crystal  symmetry  case  functional  result
MgGaAlO₄  #74  neutral O-site vacancy (next to 2 Al, 1 Ga and 1 Mg), 28 atoms/cell  HSE06@PBE  calculated largest energy gap near the Fermi level 3.288 eV; calculated gap between the highest occupied and lowest unoccupied levels 3.288 eV
CuGaSSe  P3m1  -  r2SCAN+rVV10  DOS within ~0.2 eV of E_F 0.185 states/eV per atom; average Fermi velocity 2.349 10⁵ m/s
Cd₂STe  #156  -  PBEsol  volume per atom 29 A^3/atom
(100)-oriented MgCuP surface  #62  6.5 Å thick  PBEsol  vacuum work function 2.9 eV